r2SCAN+rVV10 run on rutile TiO2 with 1 Ti replaced by Ce in a supercell of 16 formula units, symmetry Cm, all stress components zero (remark: not checked against measurements; the rutile cell can't hold a distortion that may lower it) finished: effective coordination number of Ce = 6, largest cerium shift from the ideal position = 0.18 Å, largest oxygen shift from the ideal position = 0.33 Å